Within r2SCAN, ThCoGe3 [I4mm, No. 107] is found to have a phonon-limited resistivity at 300 K of 24.4 μΩ cm.

ScHfOsIr [F-43m, No. 216] was studied in r2SCAN, where its phonon-limited resistivity at 300 K equals 11.3 μΩ cm.

Within r2SCAN, ScCoAlSi [Cmc21, No. 36] is found to have a phonon-limited resistivity at 300 K of 24.8 μΩ cm.

Within PBEsol, MgCoAl4 [Pmma, No. 51] is found to have a phonon-limited resistivity at 300 K of 15.4 μΩ cm.

Ag3Zn5Al3 [P3m1, No. 156] was studied in r2SCAN, where its phonon-limited resistivity at 300 K equals 10.0 μΩ cm.

Within r2SCAN, Hf4CN3 [I4/mmm, No. 139] is found to have a phonon-limited resistivity at 300 K of 13.9 μΩ cm.

B1 ScSe was studied in PBEsol, where its phonon-limited resistivity at 300 K equals 40.7 μΩ cm.

Within r2SCAN, YMg4Cu [Cmmm, No. 65] is found to have a phonon-limited resistivity at 300 K of 26.4 μΩ cm.

Ti5Ag2C3 [R-3m, No. 166] was studied in PBEsol, where its phonon-limited resistivity at 300 K equals 45.4 μΩ cm.

TbScGeSiH2 [Amm2, No. 38] was studied in r2SCAN, where its phonon-limited resistivity at 300 K equals 28.1 μΩ cm.

Within r2SCAN, Zr3AlC3 [P63/mmc, No. 194] is found to have a phonon-limited resistivity at 300 K of 28.5 μΩ cm.

Within r2SCAN, Y2Zn17 [R-3m, No. 166] is found to have a phonon-limited resistivity at 300 K of 16.9 μΩ cm.

CsK8Br [R3m] was studied in PBEsol, where its phonon-limited resistivity at 300 K equals 11.1 μΩ cm.

LiPdBe4 [F-43m, No. 216] was studied in PBEsol, where its phonon-limited resistivity at 300 K equals 12.1 μΩ cm.

Ta2Nb2V7Ge [P-3m1] was studied in r2SCAN, where its phonon-limited resistivity at 300 K equals 109.2 μΩ cm.

Within PBEsol, V2CH [P3m1, No. 156] is found to have a phonon-limited resistivity at 300 K of 10.4 μΩ cm.

Within r2SCAN, Mg2HfIr2Ag [P4/mmm, No. 123] is found to have a phonon-limited resistivity at 300 K of 8.9 μΩ cm.

PbPt4Rh3O8 [R-3m] was studied in r2SCAN, where its phonon-limited resistivity at 300 K equals 67.0 μΩ cm.

GaHf4Ge3Te4 [P-42m] was studied in r2SCAN, where its phonon-limited resistivity at 300 K equals 18.9 μΩ cm.

Within r2SCAN, WOs3B8 [P63/mmc, No. 194] is found to have a phonon-limited resistivity at 300 K of 10.6 μΩ cm.

HoV6Sn6 [P6/mmm, No. 191] was studied in r2SCAN, where its phonon-limited resistivity at 300 K equals 86.9 μΩ cm.

Within r2SCAN, LaNiSn2 [Cmcm, No. 63] is found to have a phonon-limited resistivity at 300 K of 26.6 μΩ cm.

Within r2SCAN, CaTaN2 [R-3m, No. 166] is found to have a phonon-limited resistivity at 300 K of 61.4 μΩ cm.

Within r2SCAN, V2CH2 [P-3m1, No. 164] is found to have a phonon-limited resistivity at 300 K of 12.5 μΩ cm.